When the ligand transfer F* + AlCl(CH3)2 → CH3* + AlFCl(CH3), which hands CH3 to a top Hf atom (originally bonded to 5 F and 3 O) on fluorinated m-HfO₂(1̄11) with 18.3 F/nm² (cell area 1.31 nm²) is calculated with r2SCAN+rVV10 (remark: other bonds change too; the starting site has a lower form; the surface is metastable, as it has a lower form), the ΔZPE of activation from the adsorbed state is -0.01 eV, the ZPE(TS) − ZPE(separated reactants) is 0.04 eV and the ZPVE correction to ΔE_rxn (separated products relative to separated reactants) is 0.01 eV.